Calculated properties

formula  case  functional  remark  core-level Sn 3d5/2 binding-energy shift (relative to Sn bonded to 3 N and C in gaseous SnMe(NMe2)3) [eV]
hydroxyl-terminated wurtzite ZnO(0001) with bridging OH at a surface density of 5.6 nm⁻²  Sn atom (in C5H15N2Sn; bonded to 2 N and C, and to 2 O of the surface) of the adsorbed product of the step O-H* + SnMe(NMe2)3 → O-SnMe(NMe2)2* + HNMe2, θ = 0.92 nm⁻²  PBEsol ΔSCF on r2SCAN+rVV10 geometries  not checked against measurements; the slab has an unscreened polarization field; the product may have lower forms  -2.35